Simulation summary

| Compound | Symmetry | Case | Method | Adsorption energy of whole H2S in RPBE [eV] |
|---|---|---|---|---|
| Co1 Ni2 | P6₃/mmc | (0001) surface | RPBE | -0.12 |
| Cu3 Ni1 | Pm-3m | (1 1 1) surface | RPBE | -0.34 |